Computed values

r2SCAN+SOC gives neutral V_{Al} (site 1 of 6) in BaCa3Al8 in Cm (supercell of 36 atoms) an electronic DOS in a window of about ±0.4 eV centered on the Fermi energy of 0.468 states/eV per atom.